[DFT-PBE] WAs (P6_3mc): ΔH_f = 0.47 eV per atom
[BLYP] Ta2WMoN4 (Cm) (remark: doubtful: it includes the strain energy of another functional's geometry): ΔH_f = -0.61 eV per atom
[PET-MAD-S 1.6 (machine-learned potential)] MoWTaP3 (Amm2): ΔH_f = -0.69 eV per atom
[SevenNet-0 (machine-learned potential)] LaYGeO5 (Pc): ΔH_f = -2.93 eV per atom
[MACE-MPA-0 (machine-learned potential)] NbTa5C2N (P1): ΔH_f = -0.67 eV per atom
[SevenNet-0 (machine-learned potential)] Ga2PtFe (P4/mmm): ΔH_f = -0.37 eV per atom
[SevenNet-0 (machine-learned potential)] Ga3In3AsP2Sb3 (Pm): ΔH_f = -0.18 eV per atom
[DFT-PBEsol] CoFeSi2 (P2_1): ΔH_f = -0.66 eV per atom
[DFT (LDA)] BiSnSbTe4 (R3m): ΔH_f = -0.19 eV per atom
[r2SCAN+D3(BJ)] Zn5SeTe4 (R3m) (remark: doubtful: it includes the strain energy of another functional's geometry): ΔH_f = -0.57 eV per atom
[PET-MAD-S 1.6+D3(BJ) (machine-learned potential)] Mg3CaCl8 (C2/m): ΔH_f = -2.35 eV per atom
[MACE-MPA-0+D3(BJ) (machine-learned potential)] AlScN2 (R-3m): ΔH_f = -1.71 eV per atom